Simulation summary

alpha-quartz SiO2, B–S defect pair (B_Si–S_O), most stable geometry for each charge state / hybrid DFT (HSE06) (remark: the supercell may bias an open shell's anisotropy; not checked against measurements) / ΔE^f (q = 0, hydrostatic, ΔV/V0 = -1.5%) 40 meV / ΔE^f (q = 0, hydrostatic, ΔV/V0 = +1.5%) -39 meV / formation energy at -2% (001) biaxial strain relative to the unstrained crystal, q = 0 114 meV / formation energy at +2% (001) biaxial strain relative to the unstrained crystal, q = 0 -133 meV / strain-induced shift in formation energy for the lowest-energy defect orientation, uniaxial stress along [100], -1% strain, q = 0 -7 meV / strain-induced shift in formation energy for the lowest-energy defect orientation, uniaxial stress along [100], +1% strain, q = 0 -84 meV
OH-covered monoclinic HfO2(-111) (2.3 terminal OH nm⁻², 2.3 bridging OH nm⁻²), band of the Hf-F stretch of F bonded to Hf and W (mixed with the symmetric Hf-O stretch of OH bonded to two Hf; the higher in wavenumber of 2 such; 2 modes per cell) at the reacting site after the step O-H* + WF6 → O-WF5* + HF, 1.3 nm² surface cell / rev-vdW-DF2 (remark: not checked against measurements; other bonds also changed, which the equation doesn't show; the product may have lower forms; less sure, as it couples to atoms that were held) / per-cell infrared absorption intensity for light polarized normal to the surface 52 km/mol